Computed values

With HSE06 hybrid DFT, we obtain for Zn on Zr's site in monoclinic ZrO2 (P21/c) (charge -1, spin 1/2, about C1 symmetry, nucleus: O with 3 Zr at 2.15 to 2.24 Å and 1 Zn at 2.34 Å, 2.61 Å from the atom with the most spin) (remark: this charge is never the stable one) an isotropic ¹⁷O hyperfine coupling a of -7.95 MHz, an axial ¹⁷O hyperfine coupling b (A∥ = a + 2b) of -7.02 MHz, a quadrupole coupling eQVzz/h of ¹⁷O of -0.96 MHz, a field-gradient asymmetry η of 0.49, a net spin on the atom (in its Voronoi cell) of 0.039 electrons and a net s spin on the atom (in its PAW sphere) of 0.001 electrons. With PBEsol on HSE06 geometries, we obtain for the point defect Ni_i in corundum (alumina) (charge +1, spin 1/2, about Ci symmetry, nucleus: O with 4 Al at 1.87 to 2.04 Å and 1 Ni at 2.13 Å, 2.13 Å from the atom with the most spin, mean of 2 alike) an isotropic ¹⁷O hyperfine coupling a of 6.64 MHz, an axial ¹⁷O hyperfine coupling b (A∥ = a + 2b) of -0.68 MHz, a quadrupole coupling eQVzz/h of ¹⁷O of 1.72 MHz and a net spin on the atom (in its Voronoi cell) of -0.006 electrons. With HSE06 hybrid DFT, we obtain for F_i-S_O in alpha-quartz silica (P3_221) (charge 0, spin 1/2, about C1 symmetry, nucleus: O with 2 Si at 1.61 to 1.62 Å, 2.88 Å from the atom with the most spin) an isotropic ¹⁷O hyperfine coupling a of -14.0 MHz, an axial ¹⁷O hyperfine coupling b (A∥ = a + 2b) of -3.56 MHz, a quadrupole coupling eQVzz/h of ¹⁷O of -5.45 MHz, a field-gradient asymmetry η of 0.19, a net spin on the atom (in its Voronoi cell) of 0.026 electrons and a net s spin on the atom (in its PAW sphere) of 0.002 electrons. Calculations on Ta_Hf-Lu_Hf in monoclinic hafnium oxide (charge +1, spin 1/2, about C1 symmetry, nucleus: O with 3 Hf at 2.03 to 2.16 Å, 2.74 Å from the atom with the most spin) with PBEsol on HSE06 geometries yield an isotropic ¹⁷O hyperfine coupling a of -5.91 MHz, an axial ¹⁷O hyperfine coupling b (A∥ = a + 2b) of -13.4 MHz, a quadrupole coupling eQVzz/h of ¹⁷O of -1.29 MHz and a net spin on the atom (in its Voronoi cell) of 0.086 electrons. With PBEsol on HSE06 geometries, we obtain for Ti_Ga-Ca_Ga in β-gallium oxide (C2/m) (charge +1, spin 1/2, on the Ga site with 6 O at a mean 2.00 Å and the Ga site with 6 O at a mean 2.00 Å, about C1 symmetry, nucleus: O with 2 Ga at 1.91 to 2.07 Å and 1 Ca at 2.30 Å, with the most spin) an isotropic ¹⁷O hyperfine coupling a of -24.4 MHz, an axial ¹⁷O hyperfine coupling b (A∥ = a + 2b) of -75.9 MHz, a quadrupole coupling eQVzz/h of ¹⁷O of -6.95 MHz and a net spin on the atom (in its Voronoi cell) of 0.519 electrons.